Calculated properties

Task: estimate the LDA result for SrMgAg2In2 (P-3m1) ([1-100], [0001] shear strain component = +4.5%).
Answer: N(E) within ~0.2 eV of EF 0.423 states/eV per atom, strain-induced change in total energy 2.704 meV/atom and shear stress τ 0.859 GPa

Task: estimate the LDA result for SrNiPtZn2 (Cmcm) (remark: doubtful).
Answer: N(E) within ~0.2 eV of EF 0.337 states/eV per atom